When a surface O atom (bonded to 3 Al, and to Ti of the adsorbate; 2.2 Å below the adsorbate-free surface's top heavy atom) beside intact adsorbed Ti(OMe)4 on amorphous Al2O3 with 7.2 OH per nm² (coverage 0.90 per nm²) is calculated with HSE06 ΔSCF on r2SCAN+rVV10 geometries (remark: its lab check passed, but had no case like this; one small patch, and a learned potential made the glass; the surface is metastable, as it has a lower form), the O 1s XPS peak position on a binding-energy scale zeroed at the adsorbate-free surface's vacuum level and calibrated with one measured line is 536.79 eV and the XPS chemical shift of O 1s from the substrate component is 0.80 eV.
When a surface O atom (bonded to Ga and In, and to Al of the adsorbate; 1.2 Å below the adsorbate-free surface's top heavy atom) beside the adsorbed product of the step O-H* + AlMe3 → O-AlMe2* + CH4 on a-InGaZnO4 with OH coverage of 6.9 nm⁻² (0.86 nm⁻² coverage) is calculated with PBEsol ΔSCF on r2SCAN+rVV10 geometries (remark: its lab check passed, but had no case like this; one small patch, and a learned potential made the glass; the surface is metastable, as it has a lower form; the product may have lower forms), the O 1s XPS peak position on a binding-energy scale zeroed at the adsorbate-free surface's vacuum level and calibrated with one measured line is 535.37 eV and the XPS chemical shift of O 1s from the substrate component is 0.72 eV.
When a surface O atom (bonded to H and Si, and to Hf of the adsorbate; donating an H bond to O; 0.5 Å below the adsorbate-free surface's top heavy atom) beside intact adsorbed HfF4 on a-SiO2 with OH coverage of 4.1 nm⁻² (0.69 nm⁻² coverage) is calculated with r2SCAN ΔSCF on r2SCAN+rVV10 geometries (remark: its lab check passed, but had no case like this; one small patch, and a learned potential made the glass; the surface is metastable, as it has a lower form), the O 1s XPS peak position on a binding-energy scale zeroed at the adsorbate-free surface's vacuum level and calibrated with one measured line is 538.71 eV, the XPS chemical shift of O 1s from the substrate component is 0.51 eV, the initial-state component of the O 1s binding energy shift with respect to the substrate line is 0.21 eV and the final-state (screening) contribution to the O 1s binding energy shift from the substrate line is 0.30 eV.
When an O atom (in H2HfO2; bonded to H and Hf, and to Hf of the surface) of the adsorbed product of the step O-H* + O-Hf(OH)3* → (O)2Hf(OH)2* + H2O (earlier: HfCl4 binds at O-H and loses Cl as HCl, then H2O replaces the grafted group's Cl with OH, releasing HCl (three times)) on hydroxylated monoclinic HfO2(-111), with 2.3 terminal OH and 2.3 bridging OH per nm² (coverage 0.76 per nm²) is calculated with r2SCAN ΔSCF on r2SCAN+rVV10 geometries (remark: its lab check passed, but had no case like this; the product may have lower forms), the O 1s XPS peak position on a binding-energy scale zeroed at the adsorbate-free surface's vacuum level and calibrated with one measured line is 537.34 eV, the XPS chemical shift of O 1s from the substrate component is 2.14 eV, the initial-state component of the O 1s binding energy shift with respect to the substrate line is 1.06 eV and the final-state (screening) contribution to the O 1s binding energy shift from the substrate line is 1.08 eV.
We ran RPBE ΔSCF on r2SCAN+rVV10 geometries on an O atom (bonded to C, and to Ru of the surface; one of 2 alike) of intact adsorbed CoCp(CO)2 on (2×2)-O_hcp/Ru(0001) at θ_O = 0.25 (0.99 nm⁻² coverage) (remark: its lab check passed, but had no case like this) and found that its O 1s core-level binding energy relative to E_F (calibrated against one experimental peak) is 530.99 eV.
When a surface O atom (bonded to Ti, and to Mo of the adsorbate; 0.3 Å above the adsorbate-free surface's top heavy atom) beside the adsorbed product of the step O-H* + MoO2Cl2 → O-MoO2Cl* + HCl on anatase TiO2(001) hydroxylated to 4.7 terminal OH groups/nm² (0.78 nm⁻² coverage) is calculated with PBEsol ΔSCF on r2SCAN+rVV10 geometries (remark: its lab check passed, but had no case like this; the real surface's full reconstruction is left out; the product may have lower forms), the O 1s XPS peak position on a binding-energy scale zeroed at the adsorbate-free surface's vacuum level and calibrated with one measured line is 536.20 eV and the XPS chemical shift of O 1s from the substrate component is 0.51 eV.
When a surface O atom (bonded to 3 Mo, and to B of the adsorbate; 0.1 Å above the adsorbate-free surface's top heavy atom) beside intact adsorbed BF3 on Mo(110) with one threefold-site O atom per two top-layer Mo atoms (2×1 periodicity) (0.89 nm⁻² coverage) is calculated with RPBE ΔSCF on r2SCAN+rVV10 geometries (remark: its lab check passed, but had no case like this), the O 1s core-level binding energy relative to E_F (calibrated against one experimental peak) is 531.19 eV.
We ran PBEsol ΔSCF on r2SCAN+rVV10 geometries on an O atom (in C10H10Co2O4; bonded to C; O-C 1.15 Å; one of 2 alike) of reacted dicobalt hexacarbonyl tert-butylacetylene (split into C10H10Co2O4 (on Ir), CO (on Ir and O) and CO2 (with O from the slab, with no bond to the surface)) on p(2×2)-O/Ir(111) (0.25 ML, fcc hollow) (0.98 nm⁻² coverage) (remark: its lab check passed, but had no case like this; other products may be lower) and found that its O 1s core-level binding energy relative to E_F (calibrated against one experimental peak) is 531.95 eV.
When a surface O atom (bonded to H and Al, and to Hf of the adsorbate; donating an H bond to Cl; 0.1 Å below the adsorbate-free surface's top heavy atom; one of 3 alike) beside intact adsorbed HfCl4 on AlN(0001) with its top Al layer fully capped by OH and H2O in a 3:1 ratio (1.00 nm⁻² coverage) is calculated with r2SCAN ΔSCF on r2SCAN+rVV10 geometries (remark: its lab check passed, but had no case like this; the slab has an unscreened polarization field; the surface is metastable, as it has a lower form; the slab's own field lowers the top's lines by roughly 0.55 eV against the substrate's; at best metastable, as a reacted form is lower; a bond of the surface opens), the O 1s XPS peak position on a binding-energy scale zeroed at the adsorbate-free surface's vacuum level and calibrated with one measured line is 536.58 eV.
We ran r2SCAN ΔSCF on an O atom (bonded to 1 Si at 1.65 Å and 2 Hf at 2.04 to 2.15 Å; bonded to the added Si; 4.6 Å into the amorphous HfO2 from the electrode's outer plane) at Si on Hf's site (3.2 Å into the amorphous HfO2 from the electrode's outer plane) in a stack of amorphous HfO2 film with Ti3AlC(001) top and bottom electrodes (remark: atoms' shifts narrowly missed their lab check; one small model of the interface; the stack's own moments are left out; the oxide's binding energies are probably too high) and found that its O 1s core-level binding energy referenced to E_F and calibrated against one experimental peak is 532.60 eV.
We ran HSE06 ΔSCF on r2SCAN+rVV10 geometries on an O atom (in a molecule with no bond to the surface; bonded to C; accepting an H bond from O) of intact adsorbed HCOOH on Si(100)-(2×1), with one OH and one H on each dimer, and every OH on the same side of the row (coverage 0.85 per nm²) (remark: at best metastable, as a reacted form is lower; less sure, as electrons probably drifted into a level that the hole pulls down) and found that its O 1s XPS peak position on a binding-energy scale zeroed at the adsorbate-free surface's vacuum level and calibrated with one measured line is 536.94 eV.